Calculated properties

crystal, space group, system, method, surface energy γ [J/m²]
Zr2Cu, I4/mmm, (101) surface, DFT-r2SCAN, 2.02